Computed values

Zr4Ti3VAs4 (C2/m, #12); DFT-r2SCAN; mean interatomic distance between titanium and its 8 nearest neighbouring atoms 2.671 Å; mean interatomic distance between vanadium and its 8 nearest neighbouring atoms 2.662 Å
V6Mo3Ti2Cr (Immm); DFT-r2SCAN; mean interatomic distance between titanium and its 8 nearest neighbouring atoms 2.685 Å